Calculated properties

Compound & System & Method & Remark & log₁₀ of the first-order rate constant for reaction from the adsorbed state, in s⁻¹, at 800 °C & log₁₀ of the first-order rate constant for reaction from the adsorbed state, in s⁻¹, at 1000 °C \\
\hline
2×1-reconstructed Si(001) with rebonded SB steps, otherwise H-terminated & reaction NH3(g) → NH2* + H* (dissociative adsorption) at the two atoms of the upper terrace's last dimer (bare Si and bare Si), cell cross-section 4.73 nm² parallel to the surface & transition-state theory on RPBE//r2SCAN+rVV10 & r2SCAN+rVV10 missed its lab check on barriers & 10.3 & 10.7 \\